Calculated properties

At the a mean-field microkinetic model on RPBE//rev-vdW-DF2 (worse than guessing on published processes) level, [RuCl2(CO)3]2 + CH3CH2I + H2 thermal ALD of Ru on an Ru(0001) substrate, reactants dosed in the order listed (doses: 10 Pa for 2 s then 100 Pa for 10 s then 100 Pa for 10 s, with 5 s purges) (remark: this model missed its lab check; the model has no sink for the precursor's carbon, so any that stays limits growth; self-limited growth) shows a net Ru GPC at 100 °C of 0.27 atoms/nm², a net Ru GPC at 200 °C of 1.2 atoms/nm² and a net Ru GPC at 300 °C of 1.7 atoms/nm².